Compound  Space group  System  Functional  Effective mass of electrons [m₀]
Li$_4$Nb$_4$SO$_7$  Cm, No. 8  (001) in-plane biaxial strain of +0.75%  BEEF-vdW  2.49
ScInS2  R-3m  -  r²SCAN  0.87
NaAlSe2  I-42d  -  r²SCAN  0.24
AuInS2  P42/m  -0.5% biaxial strain in the (001) plane  HSE06  1.29